DFT results

crystal & space group & system & lab value & theory & remark & result \\
\hline
monoclinic Be2Si2P3As & C2, No. 5 & - & - & MN15 & - & calculated VBM–CBM gap 3.1 eV \\
orthorhombic La4PdAg3 & Pmm2, No. 25 & - & - & GGA-PBEsol & - & E_form -0.4 eV per atom \\
CuGaOTe & P4/nmm & - & - & r²SCAN & - & E_form -0.6 eV per atom \\
ZrTiPd2Si2 & P-4m2 & P-4m2 order with 67% unlike pairs & - & GGA-PBEsol & - & calculated VBM–CBM gap 0.0 eV \\
trigonal InGaS2 & P3m1, No. 156 & - & - & rev-vdW-DF2 & - & effective mass of electrons 0.15 m_0 \\
TaNb7N4 & P3m1 & - & - & MACE-MPA-0 (machine-learned potential) & - & average volume per atom 14 A^3/atom \\
cubic TiFe2Al & Fm-3m, No. 225 & - & TiFe2Al (phase not stated): saturation moment per atom = 0.0275 μB (4.2 K) & DFT-LDA & - & magnetic moment 0.2 Bohr magnetons per atom \\
cubic LiBa2RuO6 & Fm-3m, No. 225 & - & - & WC & - & average volume per atom 13 A^3/atom \\
ZrS & P4/nmm & +1% uniaxial strain along [100] & unstrained ZrS (NaCl type, Fm-3m): band gap = 0 eV (a metal, no gap) & HSE & - & calculated VBM–CBM gap 0.0 eV \\
PbZnS2 & P4/mmm & - & - & GGA-PBEsol & - & N(E) within ~0.2 eV of EF 0.197 states/eV per atom; average Fermi velocity 7.729 10⁵ m/s \\
monoclinic Mo4N3 & C2/m, No. 12 & - & - & r²SCAN & - & N(E) within ~0.2 eV of EF 0.353 states/eV per atom; VRH shear modulus G 156.6 GPa; Young's modulus (Voigt–Reuss–Hill average) 406.1 GPa; Poisson's ratio (Voigt–Reuss–Hill average) 0.296; longitudinal sound velocity vl (polycrystalline) 7.626 km s⁻¹; speed of sound (shear waves, polycrystal) 4.102 km s⁻¹ \\
HfAgF6 & Fm-3m & - & - & r2SCAN-L & - & average volume per atom 18 A^3/atom \\
KMnF3 & I4/mcm & - & - & GGA-PBEsol & not the ground state; doubtful & calculated VBM–CBM gap 1.2 eV \\
monoclinic Li2HgSiSSe3 & Cm, No. 8 & - & - & r²SCAN & - & strong-absorption onset (α = 10 μm⁻¹) 2.428 eV; optical reflectivity at a wavelength of 589 nm 24.94 %; refractive index n (λ = 589 nm) 2.979; extinction coefficient at 589 nm 0.204; refractive index n (λ = 193 nm) 2.168; extinction coefficient at 193 nm 1.236 \\
TaNbMo8 & P4/m & +1% biaxial strain in the (100) plane & - & GGA-PBEsol & - & calculated VBM–CBM gap 0.0 eV \\
orthorhombic Al2TaC2 & Immm, No. 71 & at 1.5 GPa & - & HSE & - & N(E) within ~0.2 eV of EF 0.244 states/eV per atom \\
GaB3N2P2 & - & sheet, +2% uniaxial strain in its plane, at right angles to a shortest lattice vector, other dimensions held & - & LAK & doubtful & ionization potential (IP) 5.4 eV \\
cubic PuAs & Fm-3m, No. 225 & - & density = 10.39 g/cm³ (NaCl type, X-ray density, X-ray diffraction), a = 5.855 Å (NaCl type, X-ray diffraction) & GGA-PBEsol & - & density 11.18 g/cm^3; mean nearest-neighbour (NN) spacing 2.872 angstrom; cell parameter a 5.744 angstrom; average of the 6 shortest interatomic distances from the As site 2.872 angstrom \\
tetragonal YNbO4 & - & +2% biaxial strain in the (001) plane & - & mBJ & doubtful & directionally averaged hole effective mass (harmonic mean) 2.501 m_0 \\
ScAgSe2 & P3m1 & - & - & HSE & - & E_form -1.3 eV per atom \\
orthorhombic ScWN3 & Pmc21, No. 26 & - & - & HSE & - & calculated minimum direct band gap 2.752 eV; median of the energy distribution of optical transitions 5.777 eV \\
tetragonal CaCoGa6 & P4/mmm, No. 123 & - & - & MACE-MPA-0 (machine-learned potential) & - & C44 31.62 GPa; Poisson's ratio (Voigt–Reuss–Hill average) 0.284; longitudinal sound velocity vl (polycrystalline) 4.228 km s⁻¹; speed of sound (shear waves, polycrystal) 2.322 km s⁻¹; elastic Debye temperature θD 292.1 K \\
cubic Co7Si & Fm-3m, No. 225 & - & - & r²SCAN & - & E_form -0.1 eV per atom \\
monoclinic Ga6PAs5 & Cm, No. 8 & -3% biaxial strain in the (010) plane, other dimensions held & - & r²SCAN & - & mean nearest-neighbour (NN) spacing 2.362 angstrom; shortest P–X distance (X in the first shell) 2.321 angstrom; maximum first-shell P–neighbour separation r_max 2.338 angstrom \\